DFT results

## beta-silicon carbide, manganese in an interstitial position, q = +2, 5 unpaired spins
r2SCAN meta-GGA results
Mn self-force constant (same in all directions): 24.8 eV/Å²

## indium gallium zinc oxide (ZnInGaO$_4$) in R3m, manganese dopant on a zinc site, ordered structure, charge state +1, 4 unpaired electrons
r2SCAN meta-GGA results
on-site IFC of Mn (softest axis): 13.7 eV/Å²
middle eigenvalue of the on-site force-constant matrix of Mn: 13.7 eV/Å²
largest eigenvalue of the on-site force-constant matrix of Mn: 22.0 eV/Å²